Simulation summary

Formula & Space group & System & Method & D(E) averaged from about 0.2 eV below to about 0.2 eV above EF [states/eV per atom] & Spin polarization around the Fermi energy [%] & Largest single-site spin moment (m_max) [Bohr magnetons] & Average of the two in-plane principal stresses (tension taken as positive) [GPa] \\
\hline
MnCuZn6 & P4/mmm & -1% biaxial strain in the (001) plane & r²SCAN & 0.277 & -24.99 & 3.658 & -0.280 \\